Computed values

vdW-DF gives a neutral Ir vacancy in Ir2RhAl3 [P4/mmm] (24-atom cell, from the pure elements) (remark: doubtful: it includes the strain energy of another functional's geometry) a formation energy of 1.29 eV. PET-OMat-S (machine-learned potential) gives a neutral nickel-on-zinc antisite in MgNi₄Zn [F-43m] (24-atom cell, μ_i = μ_i(pure element)) a formation energy of 0.72 eV. mBEEF predicts that a neutral hydrogen interstitial defect in MgCdZn₄S₆ [P3m1] (36-atom cell, μ_i = μ_i(pure element)) (remark: doubtful: it includes the strain energy of another functional's geometry) has a formation energy of 2.54 eV. PET-OMAD-S (machine-learned potential) gives neutral interstitial silver in AgPbSeF [P4/nmm] (32-atom cell, μ_i = μ_i(pure element)) a formation energy of 1.58 eV.